Calculated properties

1. Pt3Mg in Cmmm: r²SCAN absorptive part ε2 of the interband dielectric function averaged from 800 to 2500 nm 35
2. C12H8N4Nd2O14 in C2/c: r2SCAN+rVV10 bulk modulus K 28 GPa
3. PdK2As2 in Cmcm: r²SCAN bandgap (r2SCAN, SOC not included) 0.85 eV
4. GaInPd2Ca in P4/nmm: r²SCAN DOS at EF 0.46 per eV per atom
5. La2NiCu5 in Cmcm: r²SCAN ρ × λ (worst axis) 38.1 ×10⁻¹⁶ Ω m²
6. YCr4C4 in I4/m: r²SCAN net spin moment 0.40 Bohr magnetons per atom
7. Y6Au2Se3S in C2/m: r²SCAN shear modulus G 37.5 GPa, Young's modulus (Y) 96.7 GPa, Poisson's ratio σ 0.29, mass per unit volume 6.82 g/cm^3, bulk modulus under hydrostatic loading 76.1 GPa, universal anisotropy index (5G_V/GR + KV/KR − 6) 1.7
8. Zn2AgMg8 in C2/m: r²SCAN 4d-projected electron count per Ag site in the occupied bands 9.9, occupied Ag 4d band center relative to the Fermi level -5.50 eV, 3d-projected electron count per Zn site in the occupied bands 10, occupied Zn 3d band center relative to the Fermi level -7.61 eV
9. Ir2NiF8 in C2/m: r2SCAN+U distance between the nearest iridium and fluorine atoms 1.95 Å, distance between the nearest nickel and fluorine atoms 2.03 Å
10. C14H10FNO2 in P2_1: r2SCAN+rVV10 mean Bader basin volume V_Bader of C 9.9 Å³, mean Bader basin volume V_Bader of H 6.2 Å³, mean Bader basin volume V_Bader of O 14.8 Å³, mean Bader basin volume V_Bader of N 9.8 Å³, mean Bader basin volume V_Bader of F 15.9 Å³
11. PdAg8 in I4/mmm: r²SCAN imaginary part of the interband dielectric function at 0.5 eV 135, imaginary part of the interband dielectric function at 0.75 eV 29, imaginary part of the interband dielectric function at 1 eV 10, imaginary part of the interband dielectric function at 1.25 eV 5.0, imaginary part of the interband dielectric function at 1.5 eV 3.0, imaginary part of the interband dielectric function at 2 eV 4.6
12. CrMn2O4 in P-1: r2SCAN+U electron DOS effective mass 2.2 m₀, effective density of states at the conduction band edge at 300 K 8.4e+19 cm^-3, energy offset of the next same-spin conduction band 0.13 eV, energy of the opposite-spin conduction band minimum above the CBM 0.03 eV, effective mass of a hole (m*h) 3.0 m₀, DOS effective mass m*_DOS (holes) 3.8 m₀
13. C13H9FO3 in P-1: r2SCAN+rVV10 electron DOS effective mass 4.7 m₀, effective density of states at the conduction band edge at 300 K 2.5e+20 cm^-3, energy separation to the next conduction band 0.14 eV, effective mass of a hole (m*h) 5.8 m₀, DOS effective mass m*_DOS (holes) 6.3 m₀, effective density of states at the valence band edge at 300 K 4e+20 cm^-3
14. GaAgRhBa2 in P4/nmm: r²SCAN shear modulus G 12.7 GPa, Young's modulus (Y) 32.2 GPa, Poisson's ratio σ 0.27, mass per unit volume 5.69 g/cm^3, bulk modulus under hydrostatic loading 17.0 GPa, universal anisotropy index (5G_V/GR + KV/KR − 6) 3.7
15. NpK2S4 in I4/mmm: r2SCAN+rVV10 conduction-band effective mass parallel to the ab plane 3.5 m₀
16. LaRh2Zn3 in P6/mmm: r²SCAN 3d-projected electron count per Zn site in the occupied bands 10, occupied Zn 3d band center relative to the Fermi level -7.29 eV